Simulation summary

DFT (r2SCAN) gives a neutral Ti-on-Nb antisite defect (Ti_Nb) (next to 4 Cu, 8 Nb and 2 Ti) in intermetallic TiNb2Cu (P4mm) (32-atom supercell) a mean outward relaxation of the nearest neighbours around the defect of -0.015 angstrom and a largest displacement of a host atom of 0.037 angstrom.
DFT (r2SCAN) predicts that a neutral missing As atom (v_As) (8-fold site) in KBe4As3 (potassium beryllium arsenide) (P4/mmm) (32-atom supercell) has a mean outward relaxation of the nearest neighbours around the defect of -0.136 angstrom and a largest displacement of a host atom of 0.166 angstrom.
DFT (r2SCAN) predicts that a neutral Ga-on-As antisite defect (Ga_As) (site 3 of 4) in Ga6AlAs7 (gallium aluminum arsenide) (Imm2) (28-atom supercell) has a mean outward relaxation of the nearest neighbours around the defect of 0.007 angstrom and a largest displacement of a host atom of 0.074 angstrom.
DFT (r2SCAN) predicts that a neutral missing Sb atom (v_Sb) (next to 4 Ga) in Ga5Al2As5Sb2 (Cm) (42-atom supercell) has a mean outward relaxation of the nearest neighbours around the defect of -0.295 angstrom and a largest displacement of a host atom of 0.791 angstrom.
DFT (r2SCAN) gives a neutral Zn-on-S antisite (next to 1 Cd, 2 Hg and 1 Zn) in CdHgZnS3 (Pmm2) (24-atom cell) a mean outward relaxation of the nearest neighbours around the defect of 0.012 angstrom and a largest displacement of a host atom of 0.576 angstrom.
DFT (r2SCAN) predicts that a neutral missing Mg atom (v_Mg) in intermetallic MgZrCu4 (F-43m) (24-atom supercell) has a mean outward relaxation of the nearest neighbours around the defect of -0.041 angstrom and a largest displacement of a host atom of 0.308 angstrom.
DFT (r2SCAN) predicts that a neutral missing Ge atom (v_Ge) (site 3 of 4) in Sn5Ge4Si7 (Pm) (32-atom supercell) has a mean outward relaxation of the nearest neighbours around the defect of -0.503 angstrom and a largest displacement of a host atom of 2.022 angstrom.
DFT (r2SCAN) gives a neutral Sb-on-In antisite in InGa3N2Sb2 (R3m) (32-atom cell) a mean outward relaxation of the nearest neighbours around the defect of 0.042 angstrom and a largest displacement of a host atom of 0.313 angstrom.
DFT (r2SCAN) gives a neutral missing Sb atom (v_Sb) (site 7 of 7) in Ga2Al5Sb7 (gallium aluminum antimonide) (R3m) (42-atom supercell) a mean outward relaxation of the nearest neighbours around the defect of -0.303 angstrom and a largest displacement of a host atom of 0.789 angstrom.
DFT (r2SCAN) gives a neutral missing Y atom (v_Y) in Y3PdZn3Si2 (yttrium palladium zinc silicide) (P31m) (27-atom supercell) a mean outward relaxation of the nearest neighbours around the defect of -0.036 angstrom and a largest displacement of a host atom of 0.084 angstrom.
DFT (r2SCAN) predicts that a neutral Pd-on-Ca antisite in Ca2Pd2Si (Fdd2) (30-atom cell) has a mean outward relaxation of the nearest neighbours around the defect of -0.071 angstrom and a largest displacement of a host atom of 0.262 angstrom.
DFT (r2SCAN) gives a neutral missing Pt atom (v_Pt) in intermetallic Rh2PtIn (P4/mmm) (32-atom supercell) a mean outward relaxation of the nearest neighbours around the defect of -0.032 angstrom and a largest displacement of a host atom of 0.053 angstrom.